| compound | space group | functional | remark | K0 [GPa] |
|---|---|---|---|---|
| Fr2WBr6 | Fm-3m | DFT-PBEsol | - | 12 |
| BaHfAs2 | C2/m, monoclinic | DFT-PBEsol | - | 70 |
| ordered In0.75Ga0.25Te | R-3m, rhombohedral | PET-MAD-S 1.6 (machine-learned potential) | - | 39 |
| La2ScTiO6 | P21/c, monoclinic | DFT-PBEsol | - | 174 |
| PdNi5Te8 | F-43m | MACE-MPA-0 (machine-learned potential) | - | 75 |
| Mn2Ta2O7 | C2/m, monoclinic | MACE-MPA-0 (machine-learned potential) | not the ground state | 102 |
| L12 Pt3Al | - | DFT-PBEsol | - | 254 |
| SrFeRhAs2 | I-4m2, tetragonal | DFT-PBEsol | - | 86 |
| ordered MnAl0.75Ga2.25 | P2/m, monoclinic | MACE-MPA-0 (machine-learned potential) | - | 85 |
| Sr2Mg2GaSn | P21/m, monoclinic | PET-OMAD-S (machine-learned potential) | - | 33 |
| ordered Cs2Ba0.5Sr0.5CdAs2 | I-42m, tetragonal | DFT-r2SCAN | - | 22 |
| YCu2Zn | Pnma, orthorhombic | DFT-PBEsol | - | 98 |
| Nb6TaMo4Ti | Immm | MACE-MPA-0 (machine-learned potential) | - | 212 |
| InGa5Sb3Bi3 | Pmm2, orthorhombic | PET-MAD-S 1.6 (machine-learned potential) | - | 43 |
| PdAg2GaF6 | P-1 | SevenNet-l3i5 (machine-learned potential) | - | 37 |
| HfNi6Zn | P-6m2, hexagonal | MACE-MPA-0 (machine-learned potential) | - | 167 |
| Sr3Au2Pb4 | C2/m, monoclinic | DFT-r2SCAN | - | 42 |
| Pt8Sb | I4/mmm, tetragonal | DFT-PBEsol | - | 256 |
| CrIrGa2 | Fm-3m | PET-OMat-S (machine-learned potential) | - | 144 |
| CaMgPt2Al | I-4m2 | DFT-PBEsol | - | 97 |
| Au5Ga2SnPb | Cm, monoclinic | DFT-PBEsol | - | 91 |
| Ti3SiO8 | Immm, orthorhombic | DFT-PBEsol | - | 239 |
| LaPd2GaGe | P4/nmm | PET-OMat-S (machine-learned potential) | - | 101 |
| MgAgCu2 | I-4m2, tetragonal | DFT-PBEsol | - | 107 |
| Pu2TaRh9 | P-3m1, trigonal | DFT-PBEsol | - | 256 |
| Al4P2BiAs | I-4, tetragonal | DFT-HSE06 | - | 73 |
| NiPdIr4Si4 | C2/m, monoclinic | DFT-r2SCAN | - | 227 |
| CoNi4 | R-3m | DFT-PBEsol | - | 233 |
| Sr3LaPd4As4 | C2/m, monoclinic | DFT-PBEsol | - | 79 |
| Sc6SbSe5 | C2/m, monoclinic | DFT-PBEsol | - | 86 |
| Au3InAl | P21/m, monoclinic | PET-MAD-S 1.6 (machine-learned potential) | - | 91 |
| Rh4Zn3Sb | I4/mmm, tetragonal | PET-OMAD-S (machine-learned potential) | - | 182 |